Simulation summary

Crystal & System & Theory & Remark & Result \\
\hline
amorphous In-Ga-O with In:Ga = 2:1 & 48 In atoms, quenched structure 6, no defects & r2SCAN with semicore states & such values missed their lab check, which had only other elements; a learned potential made the glass & site-averaged absolute value of C_Q for ¹¹⁵In (all In sites) 222 MHz; mean indium-115 quadrupolar coupling magnitude C_Q for the 20 atoms with 5 oxygen nearest neighbours 223 MHz; mean indium-115 quadrupolar coupling magnitude C_Q for the 26 atoms with 6 oxygen nearest neighbours 223 MHz \\
amorphous In-Zn-O with In:Zn = 5:1 & 60 In atoms, quenched structure 3, no defects & r2SCAN with semicore states & such values missed their lab check, which had only other elements; a learned potential made the glass & site-averaged absolute value of C_Q for ¹¹⁵In (all In sites) 226 MHz; mean indium-115 quadrupolar coupling magnitude C_Q for the 28 atoms with 5 oxygen nearest neighbours 232 MHz; mean indium-115 quadrupolar coupling magnitude C_Q for the 30 atoms with 6 oxygen nearest neighbours 217 MHz \\
amorphous multicomponent oxide with In, Ga and Zn cations in a mole ratio of 1:4:1 & 12 In atoms, quenched structure 4, no defects & r2SCAN with semicore states & such values missed their lab check, which had only other elements; a learned potential made the glass & site-averaged absolute value of C_Q for ¹¹⁵In (all In sites) 221 MHz; mean indium-115 quadrupolar coupling magnitude C_Q for the 3 atoms with 5 oxygen nearest neighbours 277 MHz; mean indium-115 quadrupolar coupling magnitude C_Q for the 9 atoms with 6 oxygen nearest neighbours 203 MHz \\